Dy3NSe3 [Pnma] / r2SCAN+rVV10 / electron band mass: 0.47 m0
Nb2C [P-3m1] / DFT-r2SCAN / mass per unit volume: 7.75 g/cc / E_hull (compound itself excluded from the hull): 11 meV/atom / E_coh: 7.41 eV/atom / N(E_F): 0.27 per eV per atom; vs experimental value: density 7.85 g/cm³ (Mo2C type, x-ray); Nb2C (hexagonal, P63/mmc): cohesive energy 8.1 eV per atom (atomization energy from thermochemical data at 298 K)
LiNbO3-type ZnTiO3, point defect v_Zn (q = 0), Zn-rich / DFT-r2SCAN / energy of formation: 5.9 eV
Ca4NiO6 [R-3c] / DFT-r2SCAN / calculated minimum direct energy gap: 1.80 eV